Simulation summary

NH$_3$ bound to hydroxylated monoclinic HfO$_2$(001), areal density of bridging OH 7.6/nm², coverage 0.95 × 10¹⁴ cm⁻², molecular state | r2SCAN+rVV10 | shortest bond from adsorbate N to surface Hf 2.37 Å | shortest hydrogen bond (N-H···O, from the adsorbate's H to the acceptor) 2.23 Å | largest change in N-H bond length on adsorption 0.008 Å
HN(CH$_3$)$_2$(ads) on HfSi(210) (Si-term., b < c < a) | rev-vdW-DF2 | shortest bond from adsorbate N to surface Hf 2.38 Å | C-N bond length within the adsorbate 1.48 Å